Simulation summary

[r²SCAN on r²SCAN+rVV10 geometries] Zr2Al2O7 (amorphous), reaction Zr-O + H2O → Zr-OH + H-O of one molecule with one Zr-O bond, avg. over 2 typical bond sites (remark: barely checked against measurements; a learned potential made the glass; probably about 0.2 eV too low, to judge by coupled cluster on molecules; the search is unsure in glasses with a metal; many such bonds gave no path; the molecule may have easier ways to react; at some sites the attacked bond doesn't fully break; a higher saddle may lie on the way; at some sites a higher saddle may lie on the way): transition-state energy relative to the gas-phase molecule and pristine glass = 2.27 eV
[rev-vdW-DF2] Ni2Si (space group Pnma), (111) surface, outer planes as cut: Ni/Ni/Ni/Ni at depths of 0.0/0.1/0.3/0.4 Å, axes: 5.0 × 3.7 × 7.0 Å (remark: not checked against measurements): γ_surf (at mid-range chemical potentials) = 2.41 J/m², γ_surf (Si-poor limit) = 2.34 J/m², γ_surf (Si-rich limit) = 2.48 J/m²
[DLPNO-CCSD(T)/CBS//B3LYP-D4 plus ωB97M-V/SMD solvation] Si–N scission of a water-solvated silicon nitride cluster (Si(NH2)3-NH2) by HF in combination with the H3O⁺ cation, 1 M pre-complexed etchant, +3 explicit H2O, associative route (remark: this method missed its lab check; the change with temperature is unreliable; ωB97M-V's Si-N barriers are far below those from measured etch rates): common logarithm of the transition-state theory (TST) rate per bond per second with 1 molar pre-associated etchant at 80 °C = 8.5
[optB88-vdW//rev-vdW-DF2] bond scission in SiI2N(C(CH3)(NCH(CH3)2))(CH(CH3)2)* giving iPr-amd* + SiI2* on NiSi(111) with mixed Ni/Si termination, iPr-amd: N,N'-diisopropylacetamidinate (remark: the same calculation in rev-vdW-DF2 missed its lab check; close to its periodic image, so may depend on the cell's size; further bonds break past the saddle): activation energy (Ea) relative to the adsorbed reactant state = 0.85 eV
[r²SCAN] beta-Si3N4 (space group P6_3/m), O interstitial defect next to C at the N position, charge +1, Cs symmetry, local vibrational mode: the highest of 2, mainly a stretch of O-C: harmonic isotope shift ν(¹³C) − ν(¹²C) for substitution of the defect C atom = -32.9 cm⁻¹, change in harmonic vibrational frequency upon ¹⁸O labeling of the ¹⁶O atom of the defect = -46.5 cm⁻¹
[r²SCAN+rVV10] Si0.5Ge0.5(100)-(2×1), with one H on each dimer atom, etch step (*Ge)(*GeH)(*Si)SiH + HF(g) → (*GeH)(*Si)SiHF + *GeH (HF breaking the Si-Ge back bond), at the Si that starts bonded to H at 1.49, Si at 2.36, Ge at 2.40 and Ge at 2.45 Å, whose 2.40 Å bond breaks, 1.22 nm² cell (remark: this method missed its lab check on barriers; one random arrangement of the alloy): energy barrier from the adsorbed reactants to the transition state = 1.54 eV, barrier height relative to the separated reactants = 1.30 eV, reverse barrier height = 1.67 eV
[r²SCAN-D4//ωB97X-D3(BJ)] gaseous ReH2, name: rhenium dihydride (remark: not checked against measurements; a ground state's spin is unsure): vertical ionization energy = 8.75 eV, AIE = 7.51 eV, vertical electron affinity (VEA) = 1.13 eV, EA_adiab = 1.16 eV
[r²SCAN] CeO2 (space group Fm-3m), fluorite, sheared on the (001) plane in the [110] direction, all other stresses relaxed to zero: strain energy at 1.4% shear strain = 0.4 meV/atom, strain energy at 3.5% shear strain = 2.8 meV/atom, strain energy at 7% shear strain = 11.1 meV/atom, strain energy at 10.5% shear strain = 24.7 meV/atom, strain energy at 14% shear strain = 43.3 meV/atom, strain energy at 17.5% shear strain = 66.1 meV/atom
[ωB97M-V/C-PCM//B3LYP-D4 with no outer waters] aqueous equilibrium [Cu(SO4)(H2O)5] + SO4²⁻ ⇌ [Cu(SO4)2(H2O)4]²⁻ + H2O, ligand, in any protonation state: sulfate (remark: the same calculation in ωB97M-V/SMD missed its lab check): decadic logarithm of the complexation constant at 25 °C = 13.0
[PBEsol + Boltzmann transport with a constant mean free path] rock-salt NbC, structure optimized with r2SCAN (remark: the same calculation in r2SCAN missed its lab check): apparent Hall density at T = 295 K based on the magnitude of the average RH = 7.15 ×10²² cm⁻³, Hall mobility at 295 K divided by the mean free path in nm = 1.22 cm² V⁻¹ s⁻¹
[LAK on r²SCAN geometries] amorphous In-Ga-Zn oxide (In:Ga:Zn = 5:1:3), O atom (bonded to 2 In and 2 Zn; 3.40 Å from the defect) at an O vacancy (charge 0; the missing O was bonded to 3 In and 1 Zn; nearest metals In at 1.7 Å, In at 1.8 Å, In at 2.7 Å, Zn at 2.7 Å and In at 3.6 Å) (remark: such values missed their lab check; a learned potential made the glass): C_Q (e²qQ/h) of ¹⁷O = -1.83 MHz
[PBEsol ΔSCF on r²SCAN+rVV10 geometries] hydroxylated (-111) surface of monoclinic HfO2 with 2.3 terminal and 2.3 bridging OH groups per nm², C atom (bonded to 2 H and 2 C) of intact adsorbed EtCOOH, θ = 0.76 nm⁻² (remark: its lab check passed, but had no case like this; at best metastable, as a reacted form is lower): C 1s core-level binding energy (CLBE, from the surface's pre-adsorption vacuum level, aligned to one measured peak) = 290.76 eV
[r²SCAN+rVV10] a shorted capacitor of wurtzite Al0.67Sc0.33N (0001) between Ta-ended TaN(111) electrodes, 8 cation planes thick, ordered alloy with zigzag chains of the rarer cation, rock-salt TaN strained to fit the film, abrupt single-domain model, planes counted from the interface that the polarization points away from (remark: not checked against measurements; the electrode is strained by up to 5.4%): DOS at the Fermi level in cation layer 1 = 0.032 per eV per cation, DOS at the Fermi level in cation layer 2 = 0.0035 per eV per cation, DOS at the Fermi level in cation layer 3 = 0.00042 per eV per cation, DOS at the Fermi level in cation layer 4 = 7.5e-05 per eV per cation, DOS at the Fermi level in cation layer 5 = 0.00020 per eV per cation, DOS at the Fermi level in cation layer 6 = 0.0013 per eV per cation
[ωB97M-V//ωB97X-D3(BJ)] gas-phase dissociation SnMeBr2 → SnMeBr + Br (remark: not checked against measurements): 0 K bond dissociation energy = 1.93 eV
[PBEsol ΔSCF on r²SCAN geometries] beta-Ga2O3 (space group C2/m), Cl on O's site next to N on O's site, charge 0, on the O site with 3 Ga at 1.84 to 1.94 Å and the O site with 4 Ga at 1.87 to 2.07 Å, atom: Ga with 4 O at 1.94 to 2.06 Å, 1 N at 1.96 Å and 1 Cl at 2.44 Å, 2.0 Å from the defect (remark: such values missed their lab check, which had only other elements): Ga 2p core-level shift relative to the same site in the perfect crystal = -0.11 eV, Ga 2p binding energy minus its site-averaged value in the defect-free lattice = -0.18 eV
[RPBE//rev-vdW-DF2] Al(CH3)2/Mo(321) (remark: the same calculation in rev-vdW-DF2 missed its lab check): reaction energy of formation from solid aluminum, gaseous CH4 and gaseous H2 = -0.04 eV